rutile germanium oxide, F<sub>O</sub>-V<sub>Ge</sub> pair, charge -2, spin 1/2, about Cs symmetry, nucleus: Ge with 6 O at 1.77 to 1.95 Å, 3.36 Å from the atom with the most spin, mean of 2 alike by hybrid DFT (HSE06) (remark: the isotropic part lacks core polarization) => a<sub>iso</sub>(⁷³Ge) 0.97 MHz, anisotropic ⁷³Ge hyperfine coupling constant b (A∥ = a + 2b) -0.08 MHz
monoclinic gallia, Ge<sub>Ga</sub>-V<sub>Ga</sub> pair, charge 0, spin 1, on the Ga site with 4 O at a mean 1.84 Å and the Ga site with 4 O at a mean 1.84 Å, about C2h symmetry, nucleus: Ge with 6 O at 1.90 to 1.93 Å, part of the defect, 3.72 Å from the atom with the most spin by DD-PBE0 on HSE06 geometries (remark: the isotropic part lacks core polarization) => a<sub>iso</sub>(⁷³Ge) 0.27 MHz, anisotropic ⁷³Ge hyperfine coupling constant b (A∥ = a + 2b) -0.06 MHz
diamond cubic elemental silicon (#227), Ge<sub>Si</sub>-V<sub>Si</sub> pair, charge -1, spin 3/2, about C3v symmetry, nucleus: Ge with 3 Si at 2.44 Å, part of the defect, 3.43 Å from the atom with the most spin by PBEsol on HSE06 geometries (remark: the ground state is unsure; the isotropic part lacks core polarization) => a<sub>iso</sub>(⁷³Ge) -78.4 MHz, anisotropic ⁷³Ge hyperfine coupling constant b (A∥ = a + 2b) -2.80 MHz
diamond-cubic Ge (Fd-3m), vacancy of Ge next to a vacancy of Ge, at the measured lattice, charge -2, spin 1, about C2h symmetry, nucleus: Ge with 3 Ge at 2.48 to 2.52 Å, with the most spin, mean of 4 alike by r2SCAN on HSE06 geometries (remark: the ground state is unsure; probably depends on the cell's size; the isotropic part lacks core polarization) => a<sub>iso</sub>(⁷³Ge) -56.0 MHz, anisotropic ⁷³Ge hyperfine coupling constant b (A∥ = a + 2b) -2.97 MHz
zinc-blende Si<sub>0.5</sub>Ge<sub>0.5</sub> (#216), H<sub>i</sub>-O<sub>i</sub> pair, an ordered alloy, charge 0, spin 1/2, about Cs symmetry, nucleus: Ge with 3 Si at 2.38 to 2.39 Å and 1 O at 2.60 Å, with the most spin by hybrid DFT (HSE06) (remark: this charge is never the stable one; the isotropic part lacks core polarization) => a<sub>iso</sub>(⁷³Ge) -121 MHz, anisotropic ⁷³Ge hyperfine coupling constant b (A∥ = a + 2b) -23.1 MHz
wurtzite gallium(III) nitride (#186), Ge<sub>N</sub> defect, charge +1, spin 1, about C3v symmetry, nucleus: Ge with 4 Ga at 2.26 to 2.35 Å, part of the defect and with the most spin by PBEsol on HSE06 geometries (remark: the isotropic part lacks core polarization) => a<sub>iso</sub>(⁷³Ge) 2.03 MHz, anisotropic ⁷³Ge hyperfine coupling constant b (A∥ = a + 2b) 12.5 MHz
α-aluminium oxide (#167), Ge<sub>Al</sub>-V<sub>Al</sub> pair, charge -1, spin 1/2, about C1 symmetry, nucleus: Ge with 6 O at 1.84 to 1.95 Å, part of the defect, 5.46 Å from the atom with the most spin by r2SCAN on HSE06 geometries (remark: the isotropic part lacks core polarization) => a<sub>iso</sub>(⁷³Ge) 0.19 MHz, anisotropic ⁷³Ge hyperfine coupling constant b (A∥ = a + 2b) -0.01 MHz
quartz (silicon dioxide) (#154), Ge<sub>Si</sub>-O<sub>i</sub> pair, charge -1, spin 1/2, about C1 symmetry, nucleus: Ge with 5 O at 1.76 to 1.91 Å, part of the defect, 1.91 Å from the atom with the most spin by hybrid DFT (HSE06) (remark: the isotropic part lacks core polarization) => a<sub>iso</sub>(⁷³Ge) 39.8 MHz, anisotropic ⁷³Ge hyperfine coupling constant b (A∥ = a + 2b) 1.21 MHz
wurtzite aluminium nitride (#186), Ge<sub>Al</sub> defect, charge 0, spin 1/2, about Cs symmetry, nucleus: Ge with 4 N at 1.97 to 2.00 Å, part of the defect and with the most spin by PBEsol on HSE06 geometries (remark: this charge is never the stable one; the isotropic part lacks core polarization) => a<sub>iso</sub>(⁷³Ge) -541 MHz, anisotropic ⁷³Ge hyperfine coupling constant b (A∥ = a + 2b) -4.77 MHz
beta-trisilicon tetranitride (#176), Ge<sub>Si</sub>-V<sub>N</sub> pair, charge 0, spin 1/2, on the N site with 3 Si at a mean 1.73 Å, about Cs symmetry, nucleus: Ge with 3 N at 1.90 to 1.95 Å, part of the defect, 2.71 Å from the atom with the most spin by r2SCAN on HSE06 geometries (remark: the isotropic part lacks core polarization) => a<sub>iso</sub>(⁷³Ge) 74.8 MHz, anisotropic ⁷³Ge hyperfine coupling constant b (A∥ = a + 2b) -5.60 MHz